formula  symmetry  theory  remark  result
Ti4NbN2  R-3m, no. 166  r²SCAN  -  logarithmic volume derivative of the magnetic moment 1.33; bulk modulus 180 GPa
CsCeAuS3  P2_1/m, no. 11  r²SCAN+rVV10  -  hull distance 71 meV/atom; atomisation energy per atom 4.46 eV/atom; density ρ 5.47 g/cm^3; ΔEf with SOC -1.429 eV/atom
Ca3LaIr8  P3m1  r²SCAN  -  Fermi-level density of states 0.60 per eV per atom
Tl2V5O13  I4mm, no. 107  r²SCAN+U  -  calculated Eg (direct) 1.46 eV; calculated electronic band gap Eg with SOC included 1.43 eV
RuPdAl2  Fm-3m  r²SCAN  -  reflectivity at 450 nm 43 %; reflectivity at 550 nm 43 %; reflectivity at 633 nm 52 %; reflectivity at 650 nm 52 %
SrPd2GaSb  P4/nmm  r²SCAN  -  abs. cross section per particle volume (small sphere in water, 400–700 nm) 34 μm²/μm³; abs. cross section per particle volume (small sphere in water, 700–1350 nm) 6.1 μm²/μm³
W3MoSe2S6  P3m1  r²SCAN+rVV10 shifted to the HSE06 gap  -  n(0) 3.42; high-frequency relative permittivity 11.7; refractive index n (λ = 589 nm) 4.30; optical anisotropy Δn in the long-wavelength limit 0.734; 589 nm birefringence 1.611; direct absorption onset at α = 1 μm⁻¹ 1.97 eV
Ga5Al7  C2/m  r²SCAN  -  real dielectric function ε1(633 nm) -64; Im(ε) at 633 nm 15
TmH2  Fm-3m  r²SCAN  -  real dielectric function ε1(633 nm) 1.5; Im(ε) at 633 nm 0.35
CaGeO3  C2/c  r²SCAN  -  electron density-of-states effective mass 0.45 m_0; 300 K effective density of conduction-band states NC 7.5e+18 cm⁻³; gap to the next-higher conduction band 1.49 eV; effective mass of a hole (m*h) 3.2 m_0; DOS effective mass m*_DOS (holes) 3.9 m_0; valence band effective density of states Nv at room temperature 1.9e+20 cm⁻³
CsKMgBr4  P2_1/m, no. 11  r²SCAN+rVV10  -  conduction-band effective mass 0.37 m_0
CsSeH  P2_1/m, no. 11  r²SCAN+rVV10  -  hole effective mass along the b axis 0.90 m_0; m* of holes at 8° from the normal to (001) 1.1 m_0; effective hole mass along a direction 8° from the a axis 1.8 m_0
MgRh2In2  Imma, no. 74  r²SCAN  -  shear modulus G 55.8 GPa; elastic modulus 141 GPa; Poisson's ratio ν 0.27; density ρ 8.13 g/cm^3; bulk modulus 99.5 GPa; universal anisotropy index (5G_V/GR + KV/KR − 6) 0.43
Y4RhAl  F-43m, no. 216  r²SCAN  -  Fermi-level density of states 0.61 per eV per atom
HfTaMo4  Cmmm, no. 65  r²SCAN  -  distance between nearest molybdenum atoms 2.69 Å; distance between the nearest tantalum and molybdenum atoms 2.83 Å; distance between the nearest hafnium and molybdenum atoms 2.84 Å
C2H4K2N2O5  P21/c  HSE  -  calculated Eg (direct) 4.52 eV; calculated electronic band gap Eg with SOC included 4.50 eV
Hf2MoGa  P4/mmm, no. 123  r²SCAN  -  Mo quadrupolar coupling magnitude 2.72 MHz; highest-frequency Mo NQR line 0.817 MHz; zz component of the Ga electric-field-gradient tensor in its principal axis system 0.44 ×10²¹ V/m²; Ga quadrupolar asymmetry parameter ηQ 0.00; Ga quadrupolar coupling magnitude 1.81 MHz; highest-frequency Ga NQR line 0.904 MHz
NbIr2Zn  I4/mmm, no. 139  r²SCAN  -  4d-projected local density of states at the Fermi level per eV per niobium atom 0.42; 5d-projected local density of states at the Fermi level per eV per iridium atom 0.27; 3d-projected local density of states at the Fermi level per eV per zinc atom 0.011
Ti2VAl  Fm-3m, no. 225  r²SCAN  -  interband part of Im ε(ω) at a photon energy of 3 eV 20; interband part of Im ε(ω) at a photon energy of 5 eV 6.8
RhPt2Al3  P4/mmm, no. 123  r²SCAN  -  abs. cross section per particle volume (small sphere in water, 400–700 nm) 22 μm²/μm³; abs. cross section per particle volume (small sphere in water, 700–1350 nm) 6.7 μm²/μm³
Ba3GaSb3  Pnma  r²SCAN+rVV10  -  occupied Sb 5s band center relative to the valence band maximum -8.52 eV; Sb 5p orbital occupancy per atom 4.4; occupied Sb 5p band center relative to the valence band maximum -1.52 eV
Rb3Bi3SnS8  R-3m, no. 166  r²SCAN+rVV10  -  average Bader charge of Rb 0.81 e; average Bader charge of Bi 1.38 e; average Bader charge of Sn 1.70 e; average Bader charge of S -1.04 e
C7H6AgN5  P21/c  r²SCAN  -  Eg (r2SCAN, no SOC) 3.09 eV
Ba2TeS4  P21/m  HSE  -  calculated band gap 2.21 eV
SrZrPt  P4/nmm, no. 129  r²SCAN  -  abs. cross section per particle volume (small sphere in water, 400–700 nm) 21 μm²/μm³; abs. cross section per particle volume (small sphere in water, 700–1350 nm) 7.8 μm²/μm³
LaAuTe  P4/nmm  r²SCAN+rVV10  -  bulk modulus B0 64 GPa
LaNiGa2Al4  P4/mmm, no. 123  r²SCAN  metallic, and in good metals electrons carry most of the heat  B/G 1.38; longitudinal elastic wave velocity (vl) 6.07 km s⁻¹; transverse sound velocity 3.69 km s⁻¹; mean sound speed 4.07 km s⁻¹; Debye temperature 463 K; lower limit of lattice thermal conductivity 1.1 W/(m·K)
K3PmTb2Te6  C2/m, no. 12  r²SCAN+rVV10  -  electron density-of-states effective mass 1.3 m_0; 300 K effective density of conduction-band states NC 3.8e+19 cm⁻³; gap to the next-higher conduction band 0.23 eV; effective mass of a hole (m*h) 0.52 m_0; DOS effective mass m*_DOS (holes) 1.0 m_0; valence band effective density of states Nv at room temperature 2.5e+19 cm⁻³
Ca3ZnGa2  Cmmm  r²SCAN  -  Zn 3d orbital occupancy per atom 10; EF-referenced center of mass of the occupied Zn 3d partial DOS -7.18 eV; Ga 4s orbital occupancy per atom 1.6; EF-referenced center of mass of the occupied Ga 4s partial DOS -5.79 eV; Ga 4p orbital occupancy per atom 2.9; EF-referenced center of mass of the occupied Ga 4p partial DOS -1.38 eV
C6H3B3F9K3  P-1  r²SCAN+rVV10  -  electron density-of-states effective mass 14 m_0; 300 K effective density of conduction-band states NC 1.3e+21 cm⁻³; gap to the next-higher conduction band 0.00 eV; DOS effective mass m*_DOS (holes) 19 m_0; valence band effective density of states Nv at room temperature 2e+21 cm⁻³; energy spacing of the two uppermost valence bands 0.02 eV
TbYCr2O8  F222, no. 22  r²SCAN+U  -  electron density-of-states effective mass 5.9 m_0; 300 K effective density of conduction-band states NC 3.6e+20 cm⁻³; ΔE to next CB (same spin) 0.23 eV; ΔE from CBM to opposite-spin CBM 0.65 eV; effective mass of a hole (m*h) 5.8 m_0; DOS effective mass m*_DOS (holes) 7.5 m_0
V8Cr2Ir  C2/m, no. 12  r²SCAN  -  bare intraband plasma frequency ħω_p 4.49 eV; lowest of the three principal unscreened plasma energies 4.17 eV; lowest plasmon frequency 11.37 eV; plasmonic quality factor −ε1/ε2 at 633 nm 0.00; absorptance averaged over the solar spectrum in the opaque limit 36 %; T_vis of a 10 nm film 15 %